Computed values

* α-cristobalite SiO2(101) with 4.9 Q³ silanols/nm², C atom (in C2H7GaN; bonded to 3 H and C) of the adsorbed product of the step O-GaEt2* + NH3 → O-GaEt(NH2)* + C2H6 (earlier: GaEt3 binds at O-H and loses Et as C2H6), 0.61 nm⁻² coverage: r²SCAN+rVV10 (remark: the product may have lower forms) bond distance R(C–H) 1.09 angstrom, C-C bond distance 1.53 angstrom, height h above the top non-H atom of the adsorbate-free slab 1.8 angstrom
* hydroxylated monoclinic ZrO2(-111), with 4.5 bridging OH per nm², C atom (bonded to H, C and N; 2.9 Å above the adsorbate-free surface's top heavy atom) of intact adsorbed imidazole, coverage 0.75 per nm²: r²SCAN+rVV10 bond distance R(C–H) 1.08 angstrom, C-C bond distance 1.36 angstrom, bond distance R(C–N) 1.38 angstrom
* amorphous Al2O3 with 7.2 OH per nm², C atom (in C16H41HfN4; bonded to 3 H and C; one of 8 alike) of reacted Hf(NEt2)4 (turned into C16H41HfN4 (with H from the slab, on O)), coverage 0.45 per nm²: r²SCAN+rVV10 (remark: one small patch, and a learned potential made the glass; the surface is metastable, as it has a lower form; other products may be lower) bond distance R(C–H) 1.09 angstrom, C-C bond distance 1.53 angstrom, height h above the top non-H atom of the adsorbate-free slab 5.3 angstrom
* pristine Ru(0001), C atom (bonded to 3 H and Al) of intact adsorbed AlMeCl2, 0.99 nm⁻² coverage: r²SCAN+rVV10 (remark: at best metastable, as a reacted form is lower) bond distance R(C–H) 1.09 angstrom, bond distance R(C–Al) 1.95 angstrom, height h above the top non-H atom of the adsorbate-free slab 3.8 angstrom
* hydroxylated wurtzite ZnO(10-10) bearing terminal OH, bridging OH and H2O at 3.0, 3.0 and 3.0 per nm² respectively, C atom (in C4H12NSi; bonded to 3 H and C; one of 2 alike) of the adsorbed product of the step O-H* + SiH2(NEt2)2 → O-SiH2(NEt2)* + HNEt2, 0.75 nm⁻² coverage: r²SCAN+rVV10 (remark: the product may have lower forms) bond distance R(C–H) 1.09 angstrom, C-C bond distance 1.52 angstrom, height h above the top non-H atom of the adsorbate-free slab 3.2 angstrom
* fluorinated monoclinic HfO2(001) surface with 7.6 bridging F atoms per nm², C atom (bonded to H and 3 F) of intact adsorbed CHF3, 0.95 nm⁻² coverage: r²SCAN+rVV10 (remark: one of several forms of this termination; the surface is metastable, as it has a lower form) bond distance R(C–H) 1.09 angstrom, length of the shortest carbon–fluorine bond 1.32 angstrom, length of the longest carbon–fluorine bond 1.41 angstrom, height h above the top non-H atom of the adsorbate-free slab 1.9 angstrom
* bare β-Si3N4(0001), C atom (in C4H10AlO; bonded to 3 H and Al) of the adsorbed product of the step AlMe2(OiPr) → AlMe(OiPr)* + Me*, coverage 0.67 per nm²: r²SCAN+rVV10 (remark: the surface is metastable, as it has a lower form; the product may have lower forms) bond distance R(C–H) 1.09 angstrom, bond distance R(C–Al) 1.94 angstrom, height h above the top non-H atom of the adsorbate-free slab 2.1 angstrom
* hydroxylated anatase TiO2(001), with 4.7 terminal OH per nm², C atom (in C7H20NSi, which has no bond to the surface; bonded to 3 H and C; 2.3 Å above the adsorbate-free surface's top heavy atom) of reacted SiMe3(NEt2) (turned into C7H20NSi (with H from the slab, with no bond to the surface)), coverage 0.78 per nm²: r²SCAN+rVV10 (remark: the real surface's full reconstruction is left out; other products may be lower) bond distance R(C–H) 1.09 angstrom, C-C bond distance 1.51 angstrom
* Si0.5Ge0.5(100)(2×1) surface with one chlorine atom bonded to each end of every dimer, C atom (in C4H10AlO; bonded to 3 H and Al) of reacted AlMe2(OiPr) (split into C4H10AlClO (with Cl from the slab, with no bond to the surface) and CH3 (on Ge)), 0.82 nm⁻² coverage: r²SCAN+rVV10 (remark: one random arrangement of the alloy; other products may be lower) bond distance R(C–H) 1.09 angstrom, bond distance R(C–Al) 1.93 angstrom, height h above the top non-H atom of the adsorbate-free slab 3.2 angstrom
* bare Cu2O (111) substrate, C atom (bonded to H and 2 O) of intact adsorbed HCOOH, 0.81 nm⁻² coverage: r²SCAN+rVV10 (remark: another termination may be more stable; the surface is metastable, as it has a lower form; partly dissociated, with a bond stretched by over 18%; includes a rearrangement of the slab) bond distance R(C–H) 1.10 angstrom, length of the shortest carbon–oxygen bond 1.25 angstrom, length of the longest carbon–oxygen bond 1.27 angstrom, height h above the top non-H atom of the adsorbate-free slab 2.2 angstrom
* bare GaN (10-10) substrate, C atom (in C3H7O; bonded to H, O and 2 C) of reacted iPrOH (split into C3H7O (on Ga) and H (on N)), 1.01 nm⁻² coverage: r²SCAN+rVV10 (remark: other products may be lower) bond distance R(C–H) 1.10 angstrom, bond distance R(C–O) 1.42 angstrom, smallest bond length d(C–C) 1.52 angstrom, longest C–C bond length 1.53 angstrom, height h above the top non-H atom of the adsorbate-free slab 2.6 angstrom